* C$_{3}$NbTa$_{2}$V$_{3}$ (space group P3m1, No. 156): DFT (PBEsol) (remark: doubtful: the average over energy may be far from the value at the Fermi level itself, and can even change the other way) density of states within about 0.2 eV of the Fermi level 0.424 states/eV per atom
* Hf$_{2}$Se$_{4}$SnTe$_{2}$ (space group P3m1, No. 156): r²SCAN+rVV10 (remark: without LO-TO splitting) top optical phonon 230 cm⁻¹